formula  space group  theory  result
KAgBiCl5  #15  r²SCAN+rVV10  density of states effective mass for electrons 4.6 m0; effective conduction band density of states (300 K) 2.4e+20 cm^-3; E_CB2 − E_CB1 0.29 eV; hole effective mass 3.9 m0; hole density-of-states effective mass 6.2 m0; 300 K effective density of valence-band states NV 3.9e+20 cm^-3
sodium hydrogen cyanamide  #57  r2SCAN meta-GGA  density of states effective mass for electrons 0.73 m0; effective conduction band density of states (300 K) 1.6e+19 cm^-3; E_CB2 − E_CB1 0.40 eV; hole effective mass 3.8 m0; hole density-of-states effective mass 8.6 m0; 300 K effective density of valence-band states NV 6.3e+20 cm^-3
Cs3PbCd2F9  #164  r²SCAN shifted to the HSE06 gap  zero-frequency electronic refractive index 1.62; high-frequency dielectric constant ε∞ 2.62; 589 nm refractive index 1.64; birefringence in the long-wavelength limit 0.002; birefringence Δn at 589 nm 0.002; reciprocal dispersive power 46
lithium ozonide  #44  r2SCAN meta-GGA  total magnetic moment per atom 0.0 μB per atom
Ba4Ag5Au2  #10  r2SCAN meta-GGA  width of the hyperbolic frequency range 0.00 eV; average interband ε₂ between 800 and 2500 nm 29
NiTeSe2  #166  r2SCAN meta-GGA  density of states at the Fermi level 0.52 per eV per atom
Ta3W2Mo3  #47  r2SCAN meta-GGA  width of the hyperbolic frequency range 0.00 eV; average interband ε₂ between 800 and 2500 nm 33
Cs2Lu7CCl18  #148  r²SCAN+rVV10  mean Bader basin volume V_Bader of Cs 36.4 Å3; mean Bader basin volume V_Bader of Lu 13.4 Å3; mean Bader basin volume V_Bader of C 19.9 Å3; mean Bader basin volume V_Bader of Cl 30.0 Å3
K2MnCl4F2  #12  r²SCAN+U shifted to the HSE06 gap  zero-frequency electronic refractive index 1.83; high-frequency dielectric constant ε∞ 3.34; 589 nm refractive index 1.97; birefringence in the long-wavelength limit 0.272; birefringence Δn at 589 nm 0.435; direct optical absorption onset E_onset at 1 μm⁻¹ 2.44 eV
Cu5Zn7Ga  #44  r2SCAN meta-GGA  absorption cross section per particle volume (C_abs/V) for a small sphere immersed in water, 400 to 700 nm 9.2 μm²/μm³; absorption cross section per particle volume (C_abs/V) for a small sphere immersed in water, 700 to 1350 nm 1.9 μm²/μm³
La2AuAlSe5  #36  r²SCAN+rVV10  energy offset between the first and second valence bands 0.00 eV
Y2RhPd  #225  r2SCAN meta-GGA  atomic volume 21 Å³/atom